Computed values

Within r²SCAN, zinc tungsten oxide (ZnWO4) in #13 (uniaxially strained by -2% along [010]) (remark: without LO-TO splitting) is found to have a highest zone-center phonon frequency of 905 cm⁻¹. Experiment gives unstrained ZnWO4 (wolframite, P2/c) a highest zone-centre phonon of 906.9 cm⁻¹ (298 K, highest Raman-active mode, Ag; infrared modes not listed, Raman spectroscopy).
ordered Cd0.8Hg0.2Se0.2Te0.8 in #82 ([110] axis strained by +2.4%, remaining dimensions unchanged) was studied in Stillinger-Weber (force field) (remark: without LO-TO splitting), where its highest zone-center phonon frequency equals 225 cm⁻¹.
CuSnGe2O6 in #146 was studied in rVV10 (remark: without LO-TO splitting), where its highest zone-center phonon frequency equals 576 cm⁻¹.
strontium orthogermanate (Sr2GeO4) in #139 ((001) biaxial strain, ε = +0.5%) was studied in r²SCAN (remark: without LO-TO splitting), where its highest zone-center phonon frequency equals 602 cm⁻¹.
Within r²SCAN, ordered Hg0.5Cd0.5Se in #8 (remark: without LO-TO splitting) is found to have a highest zone-center phonon frequency of 183 cm⁻¹.
BaAgI2Br in #5 was studied in r2SCAN+D3(BJ) (remark: without LO-TO splitting), where its highest zone-center phonon frequency equals 146 cm⁻¹.
Within PET-OMat-S (machine-learned potential), CdTaN2 in #123 (remark: without LO-TO splitting) is found to have a highest zone-center phonon frequency of 570 cm⁻¹.
Within PBEsol, WAlO4 in #12 (+1% biaxial strain parallel to (010), zero out-of-plane strain) (remark: without LO-TO splitting) is found to have a highest zone-center phonon frequency of 846 cm⁻¹.
Within HSE06, CdSb2 in #164 (remark: without LO-TO splitting) is found to have a highest zone-center phonon frequency of 144 cm⁻¹.
Within PBEsol, BaTaNbO6 in #8 (remark: without LO-TO splitting) is found to have a highest zone-center phonon frequency of 835 cm⁻¹.
Within r²SCAN, NiGeN2 in #194 (remark: without LO-TO splitting) is found to have a highest zone-center phonon frequency of 718 cm⁻¹.
Within PBEsol, HgSb2Se2Cl2 in C2/m (+2.4% biaxial strain in the (001) plane, other dimensions held) (remark: without LO-TO splitting) is found to have a highest zone-center phonon frequency of 204 cm⁻¹.
TiOsTl2 in #216 was studied in SevenNet-l3i5 (machine-learned potential) (remark: without LO-TO splitting), where its highest zone-center phonon frequency equals 175 cm⁻¹.
Within PBEsol, ordered TiW0.25Mo0.75C in #160 (remark: without LO-TO splitting) is found to have a highest zone-center phonon frequency of 726 cm⁻¹.
Co2PtNi in #139 ((100) biaxial strain, ε = -3%) was studied in PET-OMat-S (machine-learned potential) (remark: without LO-TO splitting), where its highest zone-center phonon frequency equals 268 cm⁻¹.
ZrCuGa5 in P4/mmm was studied in PET-OMat-S (machine-learned potential) (remark: without LO-TO splitting), where its highest zone-center phonon frequency equals 224 cm⁻¹.
Sc3Se2S in #71 ([001] axis strained by +2%, remaining dimensions unchanged) was studied in HSE06 (remark: without LO-TO splitting), where its highest zone-center phonon frequency equals 377 cm⁻¹.
alpha-platinic oxide in #186 was studied in r2SCAN+D3(BJ) (remark: without LO-TO splitting), where its highest zone-center phonon frequency equals 600 cm⁻¹. In the lab, PtO2 (α, P-3m1) shows a highest zone-centre phonon of 560 cm⁻¹ (Eg, highest of Raman-active modes only, Raman scattering).
In2Ga4PAs5 in Pmm2 (-3.6% uniaxial strain along [001], other dimensions held) was studied in SevenNet-l3i5+D3(BJ) (machine-learned potential) (remark: without LO-TO splitting), where its highest zone-center phonon frequency equals 363 cm⁻¹.
Within r2SCAN+D3(BJ), YFI2 in P63/mmc (+3% biaxial strain in the (11-20) plane) (remark: without LO-TO splitting) is found to have a highest zone-center phonon frequency of 297 cm⁻¹.
B2NSb in #160 was studied in PET-OMAD-S (machine-learned potential) (remark: without LO-TO splitting), where its highest zone-center phonon frequency equals 1087 cm⁻¹.
Zr2WSi6 in C222 was studied in PBEsol (remark: without LO-TO splitting), where its highest zone-center phonon frequency equals 404 cm⁻¹.
Within PET-OMat-S (machine-learned potential), Pb4GeSe3Te2 in R3m (on the lattice of Pb4SnSe3Te2) (remark: without LO-TO splitting) is found to have a highest zone-center phonon frequency of 145 cm⁻¹.
AuRh in #187 was studied in PBEsol (remark: without LO-TO splitting), where its highest zone-center phonon frequency equals 205 cm⁻¹.
Within r²SCAN, CuAl3P2Te2 in P-4m2 (remark: without LO-TO splitting) is found to have a highest zone-center phonon frequency of 422 cm⁻¹.
Zr2Cd3 in #129 was studied in HSE06 (remark: without LO-TO splitting), where its highest zone-center phonon frequency equals 205 cm⁻¹.
ScTiV2P2 in #107 was studied in PET-OMAD-S (machine-learned potential) (remark: without LO-TO splitting), where its highest zone-center phonon frequency equals 394 cm⁻¹.
KBaAs in F-43m was studied in PBEsol (remark: without LO-TO splitting), where its highest zone-center phonon frequency equals 131 cm⁻¹.
Zr3RhNi2 in P4/mmm was studied in r²SCAN (remark: without LO-TO splitting), where its highest zone-center phonon frequency equals 187 cm⁻¹.
elemental sulfur (S) in #154 (+2.4% [1-100]/[11-20] shear strain) was studied in HSE06+D3 (remark: without LO-TO splitting), where its highest zone-center phonon frequency equals 524 cm⁻¹. Measurements on unstrained S (orthorhombic (rhombic), Fddd) find a highest zone-centre phonon of 473 cm⁻¹ (polycrystal, 300 K, Raman-active Ag internal mode, Raman scattering).
Within PBEsol, barium hexafluorostannate (BaSnF6) in #225 ((001) biaxial strain, ε = +1.6%) (remark: without LO-TO splitting) is found to have a highest zone-center phonon frequency of 567 cm⁻¹.
BaCa2F6 in #71 was studied in PET-MAD-S 1.6 (machine-learned potential) (remark: without LO-TO splitting), where its highest zone-center phonon frequency equals 368 cm⁻¹.